(benzene)(1,3-cyclohexadiene)ruthenium adsorbed on bare β-Mo2N(001) (coverage 0.69 × 10¹⁴ cm⁻², molecular state) was studied in r2SCAN+rVV10 (remark: partly dissociated, with a bond stretched by over 18%; the surface is metastable, as it has a lower form), where its shortest bond length between an Ru atom of the adsorbate and an N atom of the surface equals 2.11 Å and its largest change in ruthenium-carbon bond length on adsorption equals 1.939 Å.